Simulation summary

| formula | space group | system | theory | remark | surface energy [J/m2] |
|---|---|---|---|---|---|
| trigonal YScInN₃ (11-20) surface | P3m1, trigonal | t_film = 10.1 Å | DFT (PBE) | - | 1.84 |
| tetragonal Zr₂TiN₃ (001) surface | I4/mmm, tetragonal | t_film = 13.5 Å | r²SCAN+rVV10 | doubtful: it includes the strain energy of another functional's geometry | 1.55 |
| tetragonal SrC2 | I4/mmm | (110) surface, 11.6 Å film | DFT (PBEsol) | doubtful: it includes the strain energy of another functional's geometry | 0.40 |
| L12 Fe₃Pt (111) surface | Pm-3m, cubic | t_film = 6.5 Å | DFT (PBE) | - | 1.91 |
| tetragonal barium peroxide (001) surface | I4/mmm, tetragonal | t_film = 10.1 Å | r2SCAN meta-GGA | - | 0.34 |
| trigonal CdHgTe₂ (11-20) surface | P3m1, trigonal | t_film = 9.4 Å | DFT (PBE) | - | 0.13 |
| Mg2AsI | R3m | (11-20) surface, 4.4 Å film | PET-MAD-S 1.6+D3(BJ) (machine-learned potential) | - | 0.41 |
| orthorhombic YSc₂In₂N₅ (010) surface | Imm2, orthorhombic | t_film = 9.2 Å | r²SCAN+rVV10 | - | 1.27 |
| CsCl-type iron rhodium (110) surface | - | t_film = 8.5 Å | MACE-MPA-0 (machine-learned potential) | - | 1.85 |
| SnGe3Te4 | Cm | (010) surface, 8.4 Å film | DFT (PBEsol) | - | 0.33 |
| NaBiS2 | Fdd2 | (010) surface, 8.7 Å film | DFT (PBEsol) | - | 0.32 |
| ThGeO4 | I41/a | (001) surface, 5.7 Å film | r2SCAN meta-GGA | - | 1.08 |
| orthorhombic ZrTiC₂ (010) surface | Pmmn, orthorhombic | t_film = 4.5 Å | DFT (PBEsol) | - | 1.84 |
| IrPtSi2 | Pmn21 | (100) surface, 5.3 Å film | DFT (PBEsol) | - | 2.13 |
| monoclinic hafnium oxide (001) surface | - | t_film = 10.5 Å | DFT (PBEsol) | doubtful: it includes the strain energy of another functional's geometry | 1.67 |
| tetragonal Mg₂SnZnO₄ (110) surface | I4mm, tetragonal | t_film = 8.7 Å | SevenNet-l3i5 (machine-learned potential) | - | -0.06 |
| monoclinic YSc₄N₅ (100) surface | C2/m, monoclinic | t_film = 9.3 Å | DFT (PBEsol) | - | 3.05 |
| monoclinic MgZn₄O₅ (100) surface | C2/m, monoclinic | t_film = 8.7 Å | r²SCAN+D4 | - | 2.48 |
| orthorhombic palladium monosilicide (001) surface | Pmmn, orthorhombic | t_film = 5.0 Å | WC | doubtful: it includes the strain energy of another functional's geometry | 1.24 |
| tetragonal niobium phosphide (110) surface | I4₁md, tetragonal | t_film = 4.7 Å | DFT (PBE) | doubtful: it includes the strain energy of another functional's geometry | 1.94 |
| HfSnO4 | Pnc2 | (010) surface, 4.9 Å film | r2SCAN meta-GGA | - | 2.04 |
| monoclinic Li₃GaAl₂O₆ (100) surface | C2/m, monoclinic | t_film = 8.7 Å | revPBE | doubtful: it includes the strain energy of another functional's geometry | 1.85 |
| orthorhombic ZrTa₂C₃ (001) surface | Immm, orthorhombic | t_film = 14.5 Å | PET-OMat-S (machine-learned potential) | - | 3.41 |
| orthorhombic ZrTiSi₄ (110) surface | F222, orthorhombic | t_film = 8.6 Å | DFT-LDA | doubtful: it includes the strain energy of another functional's geometry | 2.31 |
| beta-Ga2O3 | C2/m | (100) surface, 11.9 Å film | PBE+D3 | doubtful: it includes the strain energy of another functional's geometry | 0.69 |
| rhombohedral CoPt₂NiSi₂ (11-20) surface | R3m, rhombohedral | t_film = 7.7 Å | MACE-MPA-0 (machine-learned potential) | - | 1.66 |
| tetragonal In₂WO₆ (001) surface | P4₂/mnm, tetragonal | t_film = 9.6 Å | WC | doubtful: it includes the strain energy of another functional's geometry | 1.22 |
| orthorhombic Ti₂N₂O (110) surface | Cmc2₁, orthorhombic | t_film = 5.2 Å | DFT (PBE) | - | 1.11 |
| alpha-quartz germanium dioxide (0001) surface | P3₂21, trigonal | t_film = 5.8 Å | DFT (PBE) | - | 1.53 |
| zinc-blende BP | F-43m | (110) surface, 19.2 Å film | DFT (PBEsol) | - | 2.21 |
| trigonal Ti₂NbAl₃ (10-10) surface | P-3m1, trigonal | t_film = 11.7 Å | PET-MAD-S 1.6 (machine-learned potential) | - | 2.11 |
| clausthalite (lead selenide) | - | (001) surface plane, t_film = 15.6 Å | DFT (PBE) | - | 0.19 |